DFT results

- cubic ZrAg₃NaTe₄ [P4̄3m, No. 215]: PBEsol E_f -0.47 eV/atom
- orthorhombic ordered Zr₀.₅Ti₂.₅O [Imm2, No. 44]: r²SCAN+D3(BJ)-ATM (remark: doubtful: the cells may differ in a second way, such as a distortion that only some of them made, so their differences needn't come from the stated change) E_f -1.55 eV/atom
- Sn2Ge2STe2Se [Pm]: r2SCAN (remark: doubtful: it includes the strain energy of another functional's geometry) E_f -0.21 eV/atom
- rhombohedral MoPbF₆ [R3̄, No. 148]: optB88-vdW (remark: doubtful: it includes the strain energy of another functional's geometry) E_f -2.56 eV/atom